Calculated properties

We ran r²SCAN on MgZnTiO₄ (Imma, no. 74) and found that its atomic volume is 10.6 Å³/atom.
When CsClF₂ (P6₃/mmc, no. 194) is calculated with HSE06, the atomic volume is 31.0 Å³/atom.
We ran r²SCAN on LiScS₂ (P3̄m1, no. 164) and found that its atomic volume is 18.1 Å³/atom.
When LiPaP2 (I41/amd) is calculated with r2SCAN+rVV10, the atomic volume is 22.4 Å³/atom.
We ran r2SCAN+rVV10 on KPb2SbTe4 (R3m) and found that its atomic volume is 35.0 Å³/atom.
When LiY₂MgRh₈ (P4̄m2, no. 115) is calculated with r²SCAN, the atomic volume is 16.6 Å³/atom.
We ran r²SCAN on Pb₃SnSiS₇ (P6₃, no. 173) and found that its atomic volume is 24.9 Å³/atom.
We ran r2SCAN+rVV10 on AgTmTe₂ (P3̄m1, no. 164) and found that its atomic volume is 27.9 Å³/atom.
When LiYRh₄ (F4̄3m, no. 216) is calculated with PBEsol, the atomic volume is 16.2 Å³/atom.
When CsGeSbCl6 (R3m) is calculated with r2SCAN+rVV10, the atomic volume is 35.5 Å³/atom.
When Sr₂PbSe₃ (P3̄m1, no. 164) is calculated with r2SCAN+rVV10, the atomic volume is 30.0 Å³/atom.
We ran r²SCAN on ZrCuSiAs-type LaMnAsO and found that its atomic volume is 19.2 Å³/atom.
We ran r2SCAN+rVV10 on Na₅In₂S₂ (Cmcm, no. 63) and found that its atomic volume is 23.7 Å³/atom.
We ran r²SCAN on LaMgSnH (P4/nmm, no. 129) and found that its atomic volume is 21.4 Å³/atom.
We ran r²SCAN on Ti₂NbCu (Fm3̄m, no. 225) and found that its atomic volume is 15.5 Å³/atom.
We ran r²SCAN on Ra₃Au (P6₃22, no. 182) and found that its atomic volume is 58.7 Å³/atom.